{"compound": "amorphous SiO2 with 4.1×10¹⁴ OH/cm²", "system": "dimethylbis(methylcyclopentadienyl)hafnium adsorbed on a full inhibitor layer of acetic acid (bound by AcOH + OH* → C2H3O2* + H2O; 3.4 per nm²), less one molecule per cell,, lateral cell area: 1.45 nm²", "method": "transition-state theory on rev-vdW-DF2//r2SCAN+rVV10", "remark": "not checked against measurements; one patch of a glass that a learned potential made; the slab has a lower form; with estimated vibrations", "Arrhenius desorption activation energy of the intact molecule at 250 °C [eV]": 0.60, "log10 of the rate coefficient for molecular desorption in s⁻¹ at 150 °C": 11.2, "log10 of the rate coefficient for molecular desorption in s⁻¹ at 250 °C": 12.6}